{"compound": "hydrogen interstitial in a-InGaZnO4", "system": "168-atom sample no. 6", "method": "HSE06 (relaxed in HSE06) + transition-state theory with r2SCAN prefactors", "remark": "a learned potential made the glass; the activation energy is too high, to judge by measurements", "log10 D (cm²/s) at 100 °C, q = +1": -19.9, "log10 D (cm²/s) at 200 °C, q = +1": -16.1, "log10 D (cm²/s) at 300 °C, q = +1": -13.5, "log10 D (cm²/s) at 400 °C, q = +1": -11.8}